DFT results

1. NbSSe$_3$Sn [No. 156]: r2SCAN+D3(BJ) average volume per atom 23 Å^3/atom
2. Ca$_6$S$_3$SeTe$_2$ [No. 5]: PBEsol longitudinal sound velocity v$_l$ (polycrystalline) 5.128 km s⁻¹, transverse elastic wave velocity in the polycrystal 3.031 km s⁻¹, elastic-constant Debye temperature T$_D$ 338.6 K
3. CoHf$_4$P [No. 97]: PBEsol+DMFT calculated band gap 0.0 eV
4. HfMg$_2$O$_4$ [No. 12]: r2SCAN50 calculated band gap 8.7 eV
5. GeMg$_2$O$_6$Si [No. 12]: PBEsol average volume per atom 9 Å^3/atom
6. Al$_2$RhV$_5$ [No. 115]: r2SCAN+SOC average volume per atom 13 Å^3/atom
7. V4NbC4 [I4/m]: SG4 D(E) averaged from about 0.2 eV below to about 0.2 eV above E$_F$ 0.693 states/eV per atom
8. O$_4$PtSn [No. 109]: DD-r2SCANH calculated lowest direct bandgap 2.864 eV